Simulation summary

With r2SCAN, we obtain for the (001) face of RhAsTe (space group P2$_{1}$3, cubic) (6.2-Å-thick slab) an ionization potential of 5.01 eV.

With r2SCAN+rVV10, we obtain for a sheet of CoSeBr (space group C2/m) (1 layer) an ionization potential of 5.90 eV.

Calculations on the (001) face of SrAg$_{2}$GeS$_{4}$ (space group I222, orthorhombic) (7.6-Å-thick slab) with r2SCAN yield an ionization potential of 5.58 eV.

With r2SCAN, we obtain for the (001) surface of LiScF4 (space group I41/a) (5.0 Å film) an ionization potential of 9.60 eV.

With PBEsol+D3, we obtain for V$_{\mathrm{Te}}^{0}$ (next to 3 Pb) in a sheet of PbZnTe$_{2}$ (36 atoms per supercell) (remark: doubtful) an ionization potential of 5.08 eV.

With r2SCAN, we obtain for the (010) face of Mg$_{2}$ZnO$_{3}$ (space group Cmmm, orthorhombic) (6.4-Å-thick slab) an ionization potential of 4.52 eV.

Calculations on the (001) surface of KLiCu2Cl4 (space group I222) (12.0 Å film) with HISS yield an ionization potential of 6.87 eV.

With r2SCAN, we obtain for the (11$\bar{2}$0) face of LaYAsSb (space group R3m, rhombohedral) (4.3-Å-thick slab) an ionization potential of 4.32 eV.